ilmenite-type MgSnO3 (space group R-3) by DFT-PBE (remark: doubtful: it includes the strain energy of another functional's geometry) → ΔE_f -1.9 eV/atom
In2SeS (space group R3m), sheet, 2 layers by HSE06@PBE (remark: doubtful) → ionization energy 6.4 eV
SnGe2Te3(010) (space group Cm), t_film = 8.5 Å by HSE06@PBE → ionization energy 4.7 eV
SiO2 (space group C2221), (110) surface, 12.9 Å film by DFT (r2SCAN) → ionization energy 7.1 eV [measured: SiO2 (amorphous): ionisation energy 9.4 eV]
NbMo2 (space group Fmmm) by DFT-PBE → compression modulus 230 GPa
In4Sb3As (space group I-42m) by PET-MAD-S 1.6 (machine-learned potential) → mean atomic volume 26 Å^3/atom
Sb4Se3Te3 (space group P-1), Bi at the Se position (6-fold site), sublattice concentration 1/9 by PBE+D3(BJ) → lattice constant a 4.182 Å, b-axis length 7.190 Å, lattice parameter c 9.987 Å, ⟨d_NN⟩ (dopant site, 6-fold coordination) 3.084 Å, change in average atomic volume 0.613 %
Heusler TiRu2Al(110), t_film = 8.5 Å by r2SCAN+SOC (remark: doubtful: it includes the strain energy of another functional's geometry) → surface energy γ 2.5 J/m2
Ga2AsP (space group Cm) by DFT-PBEsol → lattice constant a 6.769 Å, b-axis length 11.72 Å, lattice parameter c 6.441 Å, mass density 4.782 g/cm3, mean nearest-neighbor separation 2.376 Å, cell angle beta (conventional cell) 90.00 degrees
InGaTe2 (space group P4/mmm), Pb at the In position, 25% Pb-doped by DFT-PBE → density of states N(E) averaged over approximately E_F ± 0.4 eV 0.446 states/eV per atom
CsCd4As3(11-20) (space group R-3m), t_film = 6.7 Å by DFT-PBEsol → density of states N(E) averaged over approximately E_F ± 0.2 eV 0.160 states/eV per atom
NbWSSe3 (space group P3m1), Bi at the Se position (site 1 of 3), sublattice concentration 1/12 by PBE+D3(BJ) → density of states N(E) averaged over approximately E_F ± 0.4 eV 0.322 states/eV per atom
B1 yttrium(III) nitride(001), t_film = 7.3 Å by DFT (LDA) (remark: doubtful: it includes the strain energy of another functional's geometry) → surface energy γ 1.3 J/m2
SnGe3(11-20) (space group R3m), film thickness: 8.5 Å, termination: H by DFT-PBE → ionization energy 4.5 eV
SnGeO4(001) (space group I41/a), t_film = 5.5 Å by HSE06@PBE → ionization energy 9.1 eV
zinc-blende tantalum(IV) carbide(110), t_film = 17.0 Å by DFT (r2SCAN) → workfunction 4.1 eV [measured: TaC (Fm-3m): work function 3.8 eV]
VCrCl6 (space group R3) by MACE-MPA-0 (machine-learned potential) (remark: doubtful: it includes the strain energy of another functional's geometry) → ΔE_f -1.3 eV/atom
scandium orthoaluminate (space group R32), Ti at the Sc position, sublattice concentration 1/8 by SevenNet-l3i5 (machine-learned potential) → energy of substitution 1.6 eV
Pt2Ge (space group P31m), Sb at the Ge position (site 2 of 2), sublattice concentration 1/9 by DFT-PBE → energy of substitution 0.7 eV
vacancy-ordered double perovskite Cs2SnBr6 (space group Fm-3m), (111) surface, 6.2 Å film by DFT-PBEsol → electron affinity (EA) 4.5 eV
ScNbN2Br2 (space group Pmm2), 2D form, 2 layers thick by PBE+D3(BJ) (remark: doubtful) → electron affinity (EA) 6.9 eV
Li8TiO6 (space group P63cm) by DFT-PBE → computed largest spacing between adjacent energy levels near the Fermi level 4.167 eV, computed energy gap between occupied and unoccupied states 4.167 eV
Ga4Al2P3As3 (space group Cm) by DFT-PBEsol → computed E_g 0.9 eV
KBiTe2 (space group R-3m), P at the Te position, doped at 1 in 14, biaxially strained by -0.8% in the (0001) plane by DFT-PBE → energy of substitution 1.9 eV